HSE06 predicts that interstitial Au in rhombohedral YOF (R-3m) (remark: a lower state may be missing; spin-orbit coupling matters here, and is left out; less sure for a partly filled d or f shell; a charge may not be stable; the carriers may be the host's own; the host's gap may be too narrow; this method missed its lab check) has a transition level above valence band (+4/+3) of 0.29 eV and a transition level below conduction band (+4/+3) of 6.35 eV.
r²SCAN+rVV10 with HSE06 band edges predicts that Pb on Cd's site in Mg3CdTe4 (P-43m) (an ordered alloy) (remark: spin-orbit coupling matters here, and is left out; a charge may not be stable; the host's gap may be too narrow) has a transition level above valence band (+2/+1) of 0.23 eV and a transition level below conduction band (+2/+1) of 2.53 eV.
DD-RSH-CAM + a hydrogenic model with r²SCAN's band mass predicts that interstitial chlorine (Clᵢ) in alpha-tin(II) oxide (remark: an unsure finite-size correction; a lower state may be missing; the host's gap may be too wide; this method missed its lab check) has a transition level above valence band (+1/0) of 0.55 eV.
r²SCAN+rVV10 on r²SCAN geometries predicts that an extra Ge atom in amorphous ZrO2 (mean over cells' lowest sites) (remark: not checked against measurements; a learned potential made the glass; charge or spin leaves the guest in some cells) has a transition level above valence band (+2/0) of 3.14 eV.
G0W0 from r²SCAN + r²SCAN relaxation energies predicts that interstitial platinum (Ptᵢ) in hafnium zirconate (Cmmm) (remark: a lower state may be missing; spin-orbit coupling matters here, and is left out; less sure for a partly filled d or f shell; the host's gap may be too narrow; not converged with the cell's size; not checked against measurements) has a transition level above valence band (+2/0) of 2.85 eV and a transition level above valence band (0/-2) of 4.31 eV.
DD-r²SCAN gives interstitial iron (Feᵢ) in monoclinic hafnium(IV) oxide (spin magnetic moments of 2 and 1 μB in charge states 0 and -1, respectively) a transition level above valence band (0/-1) of 5.78 eV and a transition level below conduction band (0/-1) of 0.80 eV.
HSE06 predicts that B on O's site in rhombohedral LaAlO3 (R-3c) (remark: r2SCAN misplaces the host's 4f levels; an unsure finite-size correction; the host's gap may be too narrow) has a transition level above valence band (+5/+3) of 2.99 eV and a transition level below conduction band (+5/+3) of 2.49 eV.
DD-r²SCAN predicts that a complex of interstitial hydrogen and a substitutional carbon impurity at the oxygen site (Hᵢ–C_O) in alpha-aluminum(III) oxide (R3̄c) (spin magnetic moments of 1 and 0 μB in charge states -2 and -3, respectively) (remark: one charge is never the lowest (negative U); the pair isn't bound at some charges) has a transition level above valence band (-2/-3) of 6.52 eV and a transition level below conduction band (-2/-3) of 3.63 eV.
DD-r²SCAN gives a complex of a substitutional magnesium impurity at the silicon site and a carbon-on-silicon antisite (MgSi–CSi) in 4H-carborundum (at the h site of Si and the k site of Si, spin moment 3 μB in charge state +1 and 2 μB in charge state 0) (remark: the spin is unsure) a transition level above valence band (+1/0) of 0.45 eV and a transition level below conduction band (+1/0) of 3.05 eV.
HSE06 predicts that Ta on Ti's site in rutile TiO2 (P42/mnm) (net spin 0 μB at charge +1 and 1 μB at charge 0) (remark: depends on the cell's size) has a transition level above valence band (+1/0) of 3.13 eV and a transition level below conduction band (+1/0) of 0.29 eV.
G0W0 from r²SCAN + r²SCAN relaxation energies predicts that a substitutional niobium impurity at the magnesium site (NbMg) in magnesium aluminium oxide spinel (Fd3̄m) (remark: less sure for a partly filled d or f shell; an unsure finite-size correction; the host's gap may be too narrow; not converged with the cell's size; not checked against measurements) has a transition level above valence band (+3/+2) of 3.68 eV.
r²SCAN with HSE06 band edges predicts that Bi on B's site in BN (F-43m) (remark: spin-orbit coupling matters here, and is left out; not converged with the cell's size; an unsure finite-size correction; the host's gap may be too narrow) has a transition level above valence band (+2/+1) of 2.65 eV and a transition level below conduction band (+2/+1) of 3.14 eV.
HSE06 predicts that a substitutional boron impurity at the scandium site (BSc) in ScAl₇N₈ (Cm) (alloy with ordered site occupancies) (remark: the host's gap may be too narrow) has a transition level above valence band (+1/0) of 0.82 eV and a transition level below conduction band (+1/0) of 4.53 eV.
DD-RSH-CAM predicts that a B dopant on a Zn site in sphalerite (zinc sulfide) (remark: a charge may not be stable; this method missed its lab check) has a transition level above valence band (+1/0) of 3.71 eV, a transition level below conduction band (+1/0) of 0.39 eV, a transition level above valence band (0/-1) of 3.79 eV and a transition level below conduction band (0/-1) of 0.31 eV.
HSE06 gives a complex of tellurium at a substitutional site and carbon at a substitutional site (TeSi–CSi) in elemental silicon (most favourable atomic arrangement for each defect charge) a transition level above valence band (+1/0) of 0.51 eV, a pressure coefficient of the transition level's height above the valence band (+1/0) of -10 meV/GPa and a pressure coefficient of the transition level's depth below the conduction band (+1/0) of -8 meV/GPa.
HSE06 predicts that a complex of an indium vacancy defect and a substitutional magnesium impurity at the zinc site (VIn–MgZn) in indium gallium zinc oxide (P2/m) (with an ordered cation distribution, In sublattice site surrounded by 6 O at 2.19 Å on average, net spin moment 2 μB when the charge is -1 and 1 μB when it is -2) (remark: the same atoms are lower as another defect) has a transition level above valence band (-1/-2) of 1.27 eV and a transition level below conduction band (-1/-2) of 1.75 eV.